Computed values

We ran collision-limit rate theory on PW6B95-D3(BJ)//ωB97X-D3(BJ) on the exchange reaction Hf(CH3)I3(g) + Al(CH3)3(g) → Hf(CH3)2I2(g) + Al(CH3)2I(g) (remark: not checked against measurements; no saddle was found, and the real rate may be far lower) and found that its log10 of an upper limit on the rate constant (cm³ molecule⁻¹ s⁻¹) at 100 °C in the high-pressure limit is -12.0, its log10 of an upper limit on the rate constant (cm³ molecule⁻¹ s⁻¹) at 200 °C in the high-pressure limit is -11.2, its log10 of an upper limit on the rate constant (cm³ molecule⁻¹ s⁻¹) at 300 °C in the high-pressure limit is -10.6 and its log10 of an upper limit on the rate constant (cm³ molecule⁻¹ s⁻¹) at 400 °C in the high-pressure limit is -10.3.
When the exchange reaction Ga(C2H5)2(CH3)(g) + Al(CH3)3(g) → Ga(C2H5)(CH3)2(g) + Al(C2H5)(CH3)2(g) is calculated with collision-limit rate theory on r2SCAN-D4//ωB97X-D3(BJ) (remark: not checked against measurements; no saddle was found, and the real rate may be far lower), the log10 of an upper limit on the rate constant (cm³ molecule⁻¹ s⁻¹) at 100 °C in the high-pressure limit is -9.6, the log10 of an upper limit on the rate constant (cm³ molecule⁻¹ s⁻¹) at 200 °C in the high-pressure limit is -9.6, the log10 of an upper limit on the rate constant (cm³ molecule⁻¹ s⁻¹) at 300 °C in the high-pressure limit is -9.5 and the log10 of an upper limit on the rate constant (cm³ molecule⁻¹ s⁻¹) at 400 °C in the high-pressure limit is -9.5.
When Al(CH3)2Cl + CH3CH2OH → Al(CH3CH2O)(CH3)2 + HCl (gas-phase protonolysis) is calculated with collision-limit rate theory on PW6B95-D3(BJ)//ωB97X-D3(BJ) (remark: the same calculation in ωB97M-V missed its lab check on rates; no saddle was found, and the real rate may be far lower), the log10 of an upper limit on the rate constant (cm³ molecule⁻¹ s⁻¹) at 100 °C in the high-pressure limit is -14.4, the log10 of an upper limit on the rate constant (cm³ molecule⁻¹ s⁻¹) at 200 °C in the high-pressure limit is -13.6, the log10 of an upper limit on the rate constant (cm³ molecule⁻¹ s⁻¹) at 300 °C in the high-pressure limit is -13.0 and the log10 of an upper limit on the rate constant (cm³ molecule⁻¹ s⁻¹) at 400 °C in the high-pressure limit is -12.6.
When the gas-phase protolysis InF3 + CH3CH(CH3)OH → In(CH3CH(CH3)O)F2 + HF is calculated with collision-limit rate theory on PBE0-D3(BJ)//ωB97X-D3(BJ) (remark: the same calculation in ωB97M-V missed its lab check on rates; no saddle was found, and the real rate may be far lower; the pair may be trapped as a complex), the log10 of an upper limit on the rate constant (cm³ molecule⁻¹ s⁻¹) at 100 °C in the high-pressure limit is -12.2, the log10 of an upper limit on the rate constant (cm³ molecule⁻¹ s⁻¹) at 200 °C in the high-pressure limit is -12.0, the log10 of an upper limit on the rate constant (cm³ molecule⁻¹ s⁻¹) at 300 °C in the high-pressure limit is -11.8 and the log10 of an upper limit on the rate constant (cm³ molecule⁻¹ s⁻¹) at 400 °C in the high-pressure limit is -11.7.